DFT results

formula & space group & method & result \\
\hline
L12 TiPt3 & Pm-3m & PBEsol, quasi-harmonic to first order & mean linear thermal expansivity at 300 K calculated with the PBEsol functional 8.7 ppm/°C; average linear thermal expansion coefficient from 300 to 1000 K calculated with PBEsol 9.0 ppm/°C; mode-averaged Grüneisen parameter at 300 K calculated with the PBEsol functional 2.53; thermal pressure coefficient αK_T at 300 K (PBEsol) 6.84 MPa/K \\
CuAu-type InMg & - & PBEsol, quasi-harmonic to first order & mean linear thermal expansivity at 300 K calculated with the PBEsol functional 26.2 ppm/°C; mode-averaged Grüneisen parameter at 300 K calculated with the PBEsol functional 1.93 \\